DLPNO-CCSD(T)/CBS//B3LYP-D4 plus ωB97M-V/SMD solvation predicts that the aqueous oxidation of the Si-Si bond of SiH(OH)2-SiH3 (a cluster model of silicon) by H2O2 (3 further explicit waters, etchant at 1 mol/L, multistep oxidation) (remark: this method missed its lab check; the change with temperature is unreliable) has a log₁₀(k_TST/s⁻¹) per bond (80 °C, [etchant] = 1 M) of -2.9.
LC-ωPBE-D3(BJ)/SMD//B3LYP-D4 gives the reaction of the OH⁻ anion with WO2(OH)–OWO2OH (model compound for WO3) that cleaves the W–O linkage in water (4 additional explicit water molecules, 1 M etchant, hydrolysis) (remark: this method missed its lab check; includes the metal's uptake of water; the metal may hold too few waters; forms with a further bridge, which can be much lower, were left out) a Gibbs energy change ΔG for forming the prereaction complex from the separated reactants at 25 °C of -127.6 kJ/mol, a relative Gibbs free energy of the W–O cleavage TS at 25 °C (separated reactants = 0) of -75.8 kJ/mol and a G(product complex) − G(separated reactants) at 25 °C of -86.2 kJ/mol.